Simulation summary

compound	space group	system	theory	remark	result
Ca$_{2}$RhAl	R3m	(11-20)-oriented surface, film 6.3 angstroms in thickness	PBEsol	doubtful	near-Fermi-level density of states (DOS, window half-width ≈ 0.2 eV) 0.802 states/eV per atom
Y$_{4}$CoPd	C2/c	(110)-oriented surface, film 12.7 angstroms in thickness	r²SCAN+rVV10	-	near-Fermi-level density of states (DOS, window half-width ≈ 0.2 eV) 1.106 states/eV per atom
Sc$_{3}$ZnAl$_{2}$	P4/mmm	-	N12	-	near-Fermi-level density of states (DOS, window half-width ≈ 0.2 eV) 0.579 states/eV per atom
BaSr3Zn2	P4mm	-	PBEsol	-	near-Fermi-level density of states (DOS, window half-width ≈ 0.2 eV) 0.820 states/eV per atom; polycrystalline shear modulus in the Voigt-Reuss-Hill approximation 13.44 GPa; isotropic Young's modulus in the Voigt–Reuss–Hill (VRH) scheme 32.62 GPa; elastic stiffness c11 41.02 GPa; elastic stiffness c12 9.10 GPa; elastic stiffness c13 10.18 GPa
ScNi$_{3}$Ga$_{2}$	P6$_{3}$/mmc	(10-10)-oriented surface, film 3.5 angstroms in thickness	HSE06	-	near-Fermi-level density of states (DOS, window half-width ≈ 0.2 eV) 0.456 states/eV per atom
CaScCu2Ga2	P-3m1	-	HSE06	-	near-Fermi-level density of states (DOS, window half-width ≈ 0.2 eV) 0.330 states/eV per atom
TiCoNiZn	F-43m	-	HISS	-	near-Fermi-level density of states (DOS, window half-width ≈ 0.2 eV) 0.622 states/eV per atom; average band velocity magnitude at E$_{F}$ 3.956 10⁵ m/s
Sc$_{4}$PtNi$_{3}$	R-3m	(11-20)-oriented surface, film 8.9 angstroms in thickness	r2SCAN	doubtful	near-Fermi-level density of states (DOS, window half-width ≈ 0.2 eV) 0.530 states/eV per atom
Ca$_{2}$Pd$_{2}$In$_{3}$	C2/m	(110)-oriented surface, film 8.0 angstroms in thickness	r2SCAN	doubtful	near-Fermi-level density of states (DOS, window half-width ≈ 0.2 eV) 0.484 states/eV per atom
YZrHCl	R3m	-	WC	-	near-Fermi-level density of states (DOS, window half-width ≈ 0.2 eV) 1.099 states/eV per atom; average band velocity magnitude at E$_{F}$ 1.527 10⁵ m/s
Heusler ZrNi2Ga	Fm-3m	(110) surface, 4.3 Å film	PBEsol	-	near-Fermi-level density of states (DOS, window half-width ≈ 0.2 eV) 0.991 states/eV per atom
ScNiCu	Cmcm	(100)-oriented surface, film 3.9 angstroms in thickness	LDA	-	near-Fermi-level density of states (DOS, window half-width ≈ 0.2 eV) 0.691 states/eV per atom
Zr$_{3}$MoAl$_{2}$N$_{2}$	P3m1	(11-20)-oriented surface, film 7.9 angstroms in thickness	BEEF-vdW	-	near-Fermi-level density of states (DOS, window half-width ≈ 0.2 eV) 0.604 states/eV per atom
Ag$_{4}$CuS$_{2}$	R-3m	(0001)-oriented surface, film 21.3 angstroms in thickness	PBEsol	-	near-Fermi-level density of states (DOS, window half-width ≈ 0.2 eV) 0.347 states/eV per atom
Ta$_{2}$Co$_{3}$Au$_{2}$	R-3m	-	PBEsol	-	near-Fermi-level density of states (DOS, window half-width ≈ 0.2 eV) 0.792 states/eV per atom; polycrystalline shear modulus in the Voigt-Reuss-Hill approximation 58.82 GPa; isotropic Young's modulus in the Voigt–Reuss–Hill (VRH) scheme 161.0 GPa; elastic stiffness c11 307.5 GPa; elastic stiffness c12 217.0 GPa; elastic stiffness c13 126.5 GPa
MgAgBi	-	(110) slab, ≈12 Å thick, Ag → Hg substitution at the outermost Ag sites	HSE06	-	near-Fermi-level density of states (DOS, window half-width ≈ 0.2 eV) 0.388 states/eV per atom